Simulation summary

Within r²SCAN+rVV10, Na3LaSb2 (Amm2) is found to have a magnetization M of 0.00 μ_B/atom. La₂CoReO₆ (P2₁/c) was studied in r2SCAN (remark: the magnetic order is undecided), where its magnetization M equals 0.00 μ_B/atom. PbTa₂O₆ (P6₃/mcm) was studied in r2SCAN, where its magnetization M equals 0.00 μ_B/atom. Within r2SCAN, CaThH₆ (R3̄m) is found to have a magnetization M of 0.00 μ_B/atom. Cs3GaCl6 (F-43m) was studied in r2SCAN, where its magnetization M equals 0.00 μ_B/atom. Within PBE, CsEuCl3 (Pm-3m) is found to have a magnetization M of 1.40 μ_B/atom. CaCO3 (R32) was studied in r2SCAN, where its magnetization M equals 0.00 μ_B/atom. LiBiPoI₂ (R3m) was studied in r2SCAN, where its magnetization M equals 0.00 μ_B/atom. KIrS₂ (P6₃/mmc) was studied in r²SCAN+rVV10, where its magnetization M equals 0.00 μ_B/atom. Within r2SCAN, TiNi2Al5 (P4/mmm) is found to have a magnetization M of 0.00 μ_B/atom. Within r²SCAN+rVV10, LiMg2InTe4 (Pc) is found to have a magnetization M of 0.00 μ_B/atom. Ca₃Os₂Tc₂O₁₂ (P1) was studied in r2SCAN, where its magnetization M equals 0.00 μ_B/atom. Within r²SCAN+rVV10, Rb₄AuCl₅ (C2/m) is found to have a magnetization M of 0.00 μ_B/atom. ordered CoSe₁.₅S₀.₅ (R3̄) was studied in r2SCAN, where its magnetization M equals 0.33 μ_B/atom. Within r2SCAN, CoFeF₇ (P1̄) is found to have a magnetization M of 0.00 μ_B/atom. Cr₂IrB₂ (Pnnm) was studied in r2SCAN, where its magnetization M equals 0.00 μ_B/atom. Within r2SCAN, RbTlBi₂O₄ (C2) is found to have a magnetization M of 0.00 μ_B/atom. Within r²SCAN+rVV10, Pt2BrCl3 (P21) is found to have a magnetization M of 0.00 μ_B/atom. Within r2SCAN, Mn2VO4 (Fd-3m) (remark: the magnetic order is undecided) is found to have a magnetization M of 0.86 μ_B/atom. CaCu₂ (Imma) was studied in PBEsol, where its magnetization M equals 0.00 μ_B/atom. Within r²SCAN+D4, GeP (Cmmm) is found to have a magnetization M of 0.00 μ_B/atom. LiBiSe₂ (P3̄m1) was studied in r2SCAN, where its magnetization M equals 0.00 μ_B/atom. Within r2SCAN, NaPtTe2 (R-3m) is found to have a magnetization M of 0.00 μ_B/atom. Within r²SCANh, Ra2BN2H (Cmcm) is found to have a magnetization M of 0.00 μ_B/atom.